Calculated properties

When monoclinic V4O9 (C2/m) is calculated with DFT-r2SCAN (remark: the magnetic order is undecided), the net moment is 0.15 μB per atom.